Compound  System  Functional  Remark  ε(+1/0) − E_VBM at +2% biaxial (001) strain [eV]
wurtzite aluminum nitride  gallium–hafnium defect pair (Ga(Al)–Hf(Al)), lowest-energy configuration for each charge state  HSE06  a charge isn't stable at this strain; not checked against measurements  4.740